At the r2SCAN level, a niobium substitutional on hafnium paired with fluorine in an interstitial position (Nb_Hf–Fᵢ) in monoclinic hafnium oxide (q = 0) (remark: such values missed their lab check, which had only other elements) shows an initial-state ΔBE(Hf 4f) vs. defect-free crystal (single atom at r = 2.2 Å from defect center) of 0.29 eV, an initial-state ΔBE(Hf 4f) vs. defect-free crystal (single atom at r = 2.6 Å from defect center) of 0.17 eV and an initial-state ΔBE(Hf 4f) vs. defect-free crystal (single atom at r = 2.9 Å from defect center) of 0.31 eV. According to r2SCAN, an aluminum substitutional on zirconium paired with a lanthanum substitutional on hafnium (Al_Zr–La_Hf) in HfZrO₄ (HZO) (#7) (-2 charge state, polar o-phase, Hf and Zr ordered on alternate (001) planes) (remark: such values missed their lab check, which had only other elements; the frozen core may make Hf's shifts 10 to 20% too large) has an initial-state ΔBE(Hf 4f) vs. defect-free crystal (single atom at r = 3.6 Å from defect center) of -0.54 eV and an initial-state ΔBE(Hf 4f) vs. defect-free crystal (single atom at r = 4.5 Å from defect center) of -0.27 eV.